Calculated properties

GaInO$_{4}$Zn (space group P2/m), tin-oxygen pair ($\mathrm{Sn_{Ga}}$–$\mathrm{O_{i}}$), host with row-type Ga–Zn order, defect in charge state q = -1 by r²SCAN (remark: such values missed their lab check, which had only other elements) → initial-state Zn 2p core-level shift (CLS) in binding energy vs. pristine bulk, mean over 2 atoms 2.4 Å from the defect centre -0.81 eV, initial-state Zn 2p BE shift vs. pristine bulk (one atom at 3.2 Å from the defect center, lower-valued of 2 distinct environments there) -0.46 eV, initial-state Zn 2p core-level binding energy shift relative to the pristine crystal for an atom 3.2 Å from the defect center (higher value of 2 inequivalent site types at that distance) -0.39 eV, defect-induced change in the 3d binding energy of one indium atom 3.9 Å from the center of the defect (initial-state model, relative to the perfect crystal) -0.15 eV, defect-induced change in the 2p binding energy of one gallium atom 4.0 Å from the center of the defect (initial-state model, relative to the perfect crystal) -0.08 eV